Formula, Space group, Case, Method, Electronic density of states near the Fermi level (within about 0.2 eV) [states/eV per atom]
Ga5AsSb4, "R3m, #160", "biaxially strained by +2% in the (10-10) plane, cell otherwise fixed", DFT (PBE), 0.026
SnWTe4, -, sheet, DFT (PBE), 0.590
Ru3Pt2Ni3, P4mm, -, DFT (PBE), 1.284
Cu3Ag2, "R-3m, #166", applied [1-100]–[0001] shear of +3.38%, AM05, 0.289
Mo2Cr, P-3m1, -, DFT (PBE), 1.002
SnCdHf4C2, "P-6m2, #187", -, DFT (PBE), 0.338
Ta2W3CN4, Amm2, +1% uniaxial strain along [001], optB88-vdW, 0.335
Mo4Te3, "R-3m, #166", -, WC, 0.751